According to r²SCAN+rVV10, non-crystalline Se34Ge31Sb30S5 (remark: a learned potential made the glass) has a constant-volume specific heat (harmonic approximation, 100 K) of 0.205 J g⁻¹ K⁻¹, a constant-volume specific heat (harmonic approximation, 150 K) of 0.241 J g⁻¹ K⁻¹, a constant-volume specific heat (harmonic approximation, 200 K) of 0.258 J g⁻¹ K⁻¹, a constant-volume specific heat (harmonic approximation, 250 K) of 0.267 J g⁻¹ K⁻¹, a constant-volume specific heat (harmonic approximation, 300 K) of 0.272 J g⁻¹ K⁻¹ and a constant-volume specific heat (harmonic approximation, 400 K) of 0.278 J g⁻¹ K⁻¹.